First-principles data

## CuAlSe2 in P42/m, +1.5% biaxial strain in the (001) plane
MACE-MPA-0 (machine-learned potential) results
E(ε) − E(0): 0.666 meV atom⁻¹
average in-plane normal stress (+ tensile, − compressive): 0.238 GPa

## SrTiN2 in P4/nmm
DFT-PBEsol results
ΔHf: -1.53 eV atom⁻¹

## BiHgOSe in C2
TASK results
calculated energy band gap: 1.64 eV

## LaMg4Sr in F-43m
DFT-PBEsol results
frequency of the lowest Γ-point optical mode (negative values denote imaginary frequencies): 91.08 1/cm
λe-ph: 0.316
average distance an electron travels between collisions at 300 K: 5.920 nm